{"compound": "bare bixbyite In2O3(111)", "system": "ligand transfer O* + SF4 → O-SF3* + F*, which hands F to a top In atom (originally bonded to 5 O), 1.78 nm² cell", "method": "r²SCAN+rVV10", "F-In distance at the transition state (a bond that the reaction forms) [Å]": 3.34, "S-O distance at the transition state (a bond that the reaction forms) [Å]": 1.71, "S-F distance at the transition state (a bond that the reaction breaks) [Å]": 1.97, "lower bound on the transition state's imaginary frequency [cm-1]": 191}